Calculated properties

When interstitial Si (Si_i) in diamond cubic Si (Fd-3m) (charge +1, spin 1/2, about C3v symmetry, nucleus: Si with 4 Si at 2.35 to 2.36 Å, 5.68 Å from the atom with the most spin, mean of 3 alike) is calculated with DD-PBE0 on HSE06 geometries (remark: this charge is never the stable one; the isotropic part lacks core polarization), the Si-29 contact hyperfine constant is -20.2 MHz and the axial component b of the ²⁹Si hyperfine tensor (A∥ = a + 2b) is -0.18 MHz.
When interstitial Si in beta-Si3N4 (P63/m) (charge +3, spin 1/2, about Cs symmetry, nucleus: Si with 3 N at 1.74 to 1.93 Å and 1 Si at 2.46 Å, part of the defect and with the most spin) is calculated with DD-PBE0 on HSE06 geometries (remark: the isotropic part lacks core polarization), the Si-29 contact hyperfine constant is -1379 MHz and the axial component b of the ²⁹Si hyperfine tensor (A∥ = a + 2b) is -49.3 MHz.
When the C–vacancy complex (C_Si–V_O) in alpha-quartz SiO2 (charge -1, spin 1/2, about C1 symmetry, nucleus: Si with 4 O at 1.60 to 1.64 Å, 2.78 Å from the atom with the most spin) is calculated with HSE06 hybrid DFT (remark: the isotropic part lacks core polarization), the Si-29 contact hyperfine constant is -58.3 MHz and the axial component b of the ²⁹Si hyperfine tensor (A∥ = a + 2b) is -3.57 MHz.
When a vacancy on the Si sublattice (V_Si) in zinc-blende Si0.5Ge0.5 (an ordered alloy, charge -3, spin 1/2, about C2v symmetry, nucleus: Si with 4 Ge at 2.41 to 2.47 Å, 2.47 Å from the atom with the most spin, mean of 2 alike) is calculated with PBEsol on HSE06 geometries (remark: the isotropic part lacks core polarization), the Si-29 contact hyperfine constant is -35.9 MHz and the axial component b of the ²⁹Si hyperfine tensor (A∥ = a + 2b) is -5.61 MHz.
When a vacancy on the N sublattice (V_N) in sinoite (Si2N2O) (charge +2, spin 1/2, about C1 symmetry, nucleus: Si with 1 O at 1.62 Å and 3 N at 1.71 to 1.75 Å, 2.91 Å from the atom with the most spin) is calculated with DD-PBE0 on HSE06 geometries (remark: this charge is never the stable one; the isotropic part lacks core polarization), the Si-29 contact hyperfine constant is -12.8 MHz and the axial component b of the ²⁹Si hyperfine tensor (A∥ = a + 2b) is -1.30 MHz.
We ran r²SCAN on HSE06 geometries on the C–vacancy complex (C_Si–V_Si) in 4H-SiC (P6_3mc) (4H polytype, charge -1, spin 3/2, on the hexagonal site of Si and the quasi-cubic site of Si, about Cs symmetry, nucleus: Si with 4 C at 1.87 to 1.92 Å, 1.88 Å from the atom with the most spin, mean of 2 alike) (remark: the isotropic part lacks core polarization) and found that its Si-29 contact hyperfine constant is 12.3 MHz and its axial component b of the ²⁹Si hyperfine tensor (A∥ = a + 2b) is 0.27 MHz.